First-principles data

DFT-r2SCAN gives the (001) surface plane of CoTeO₃ (cobalt tellurite) (space group Pnma, orthorhombic) (10.5-Å-thick slab) (remark: not the ground state) an electron affinity (EA) of 3.64 eV.

DFT (LDA) gives the (001) surface plane of antiferroelectric sodium cyanide (19.4-Å-thick slab) an electron affinity (EA) of 3.16 eV.

HSE06+D3(BJ) predicts that a 2D sheet of S₃Se₇Sn₃Zr₂ (space group Cm, monoclinic) (1 layer thick) (remark: doubtful: this k-mesh is coarse for a metal) has an electron affinity (EA) of 5.75 eV.

DFT-HSE06 gives the (112̄0) surface plane of Ag₂As₂CaSr (space group P3̄m1, trigonal) (4.5-Å-thick slab) an electron affinity (EA) of 2.99 eV.